CsRb4F5 (C2/m), (010) surface, 6.0 Å film / HSE06 hybrid DFT / theoretical smallest direct gap 5.590 eV
IrRh2In4 (10-11) (R-3m), 3.8 Å film / HSE06 hybrid DFT / density of states within about 0.2 eV of the Fermi level 0.474 states/eV per atom
6H-SiC (P63mc), Cd substituting for Si (site 3 of 3), 1 in 24 / SCAN+rVV10 (remark: doubtful: it includes the strain energy of another functional's geometry) / substitution energy 6.00 eV
Ir2Co5 (11-20) (R-3m), 3.9 Å film / DFT (PBEsol) / work function 4.66 eV
SrZnOTe (11-20) (P6_3mc), 10.4 Å film / HSE06 hybrid DFT / theoretical band gap 3.15 eV
YSc2Pd4In (10-10) (R-3m), 6.7 Å film / r2SCAN+D3(BJ) / work function 3.40 eV
RbAu2PSe4 (010) (I222), 12.0 Å film / r2SCAN meta-GGA / ionization energy 5.38 eV
AlB2-type yttrium disilicide (10-11), 10.4 Å film / MS-PBEl / work function 3.86 eV; vs measured: YSi2 (phase not stated): work function = 3.26 eV